Computed values

compound & case & method & remark & surface stress along the cell's 5.06 Å edge (positive if tensile) [N/m] & surface stress perpendicular to the cell's 5.06 Å edge (positive if tensile) [N/m] & magnitude of the shear surface stress along the cell's 5.06 Å edge [N/m] \\
\hline
unsupported 2-cation-layer (010) slab cleaved from ferroelectric o-Hf0.5Zr0.5O2 (Pca21) & polar c axis, layer-by-layer Hf/Zr ordering, 2 adsorbed H2O per face per 27 Å² surface unit cell & r2SCAN+rVV10 & not checked against measurements & -0.95 & -1.70 & 0.10 \\
unsupported 8-cation-layer (101) slab cleaved from ferroelectric o-ZrO2 (Pca21) & polar axis along c, N substituted for O on the positive face and F for O on the negative face, 1 of each per 37 Å² cell & r2SCAN+rVV10 & not checked against measurements & -2.89 & 2.27 & 0.61 \\